Experimentally, LaCoO3 (perovskite, pseudocubic) has a saturation moment per atom of 0.7 μB (10 K, per Co, at 25 kOe in plane; epitaxial film, tensile-strained on SrTiO3/Si(100), SQUID magnetometry). SOGGA predicts that LaCoO3 (space group Imma) (at 6 GPa) has a net moment of 0.21 μB/atom.

HSE06 predicts that CrInTe4 (space group P2/m) (-4.5% uniaxial strain along [010]) (remark: doubtful: it relaxed to a cell whose proportions differ from the given one's by over 8%) has a net moment of 0.00 μB/atom.

r2SCAN predicts that the Ti-W-Co-Cu compound TiWCo₉Cu (space group R3m) (uniaxial [11̄00] strain of -0.75%) (remark: doubtful) has a net moment of 0.86 μB/atom.

PBEsol gives manganese mononitride (space group I4/mmm) (biaxial ε∥ = +1%, (001) plane) a net moment of 0.00 μB/atom.

vdW-DF-C09 gives HfZrVSe₆ (hafnium zirconium vanadium selenide) (space group R3) (in the HfZrVS₆ lattice) a net moment of 0.13 μB/atom.

WC predicts that SnVMoS₆ (tin vanadium molybdenum sulfide) (space group P3m1) (at 3 GPa) has a net moment of 0.11 μB/atom.

r2SCAN gives the Hf-Fe-Al compound HfFe₄Al₈ (space group I4/mmm) (at 2.5 GPa) a net moment of 0.46 μB/atom.

MS-B86bl gives MgAu₂CoC (magnesium gold cobalt carbide) (space group P4/mmm) a net moment of 0.31 μB/atom.

r2SCAN predicts that MnIrCoAl (space group F-43m) has a net moment of 1.04 μB/atom.

r2SCAN predicts that HfZr2VN4 (space group C2) (spins ferromagnetic) has a net moment of 0.26 μB/atom.

rev-vdW-DF2 gives the Co-Ir-Fe compound CoIr₄Fe₃ (space group I4/mmm) a net moment of 0.74 μB/atom.

r2SCAN+rVV10 predicts that LaMnO₆Sb (space group P312) (biaxial ε∥ = -2%, (0001) plane) has a net moment of 0.33 μB/atom.

r2SCAN gives the Co-Ru compound Co₅Ru₂ (space group C2/m) a net moment of 1.53 μB/atom.

PBEsol predicts that the Ti-Mo-Co-Pt compound TiMoCo₃Pt₃ (space group P4̄m2) ((001)-plane biaxial strain: -2.25%, cell clamped out of plane) has a net moment of 0.32 μB/atom.

r2SCAN predicts that the Pd-Co-Pt compound PdCoPt₄ (space group Pmmm) (in the PdCoNi₄ lattice) has a net moment of 0.44 μB/atom.

PBEsol+U predicts that GeMn2F6 (space group P-31m) has a net moment of 1.11 μB/atom.